Computed values

| compound | case | functional | remark | result |
|---|---|---|---|---|
| the reaction Ir(C2H4)2(Cp)* → Ir(cyclo[CCHCHCHCH])(C2H4)2* + H* on Ir(211) precovered with 1.6 (Cp) per nm² | 1.82 nm² cell | RPBE//rev-vdW-DF2 | - | energy of the transition state relative to the gas-phase reactant 1.21 eV; energy of the transition state less that on the clean surface, both relative to the gas 2.14 eV |
| CH3CH(CH3)OH* → CH3CH(CH3)O* + H* on ethylbenzene-precovered Ru(0001) (1.3 molecules/nm²) | 1.59 nm² cell, PhEt: ethylbenzene | rev-vdW-DF2 | this method missed its lab check on clean surfaces' barriers; any barrier to entering the layer is left out | energy of the transition state relative to the gas-phase reactant -0.21 eV |
| reaction Rh(EtCp)(chd)* → Rh(chd)* + (EtCp)* on Rh(211) precovered with 1.1 (EtCp) per nm² | 1.78 nm² cell, chd: 1,3-cyclohexadiene | r²SCAN+rVV10//rev-vdW-DF2 | the same calculation in rev-vdW-DF2 missed its lab check on clean surfaces' barriers; DFT didn't follow the whole path; the slab's lower magnetic state isn't used | energy of the transition state relative to the gas-phase reactant -3.72 eV |
| *MoO2I2 → *MoOI2 + *O on CO*-precovered Mo(321), 7.2 CO* nm⁻² | surface cell area 1.11 nm² | rev-vdW-DF2 | this method missed its lab check on clean surfaces' barriers; the saddle has no imaginary mode on a rigid slab; the surface itself rearranges; the layer rearranges into a higher form than its reference, and a lower one may exist | energy of the transition state relative to the gas-phase reactant -4.42 eV; energy of the transition state less that on the clean surface, both relative to the gas 2.45 eV |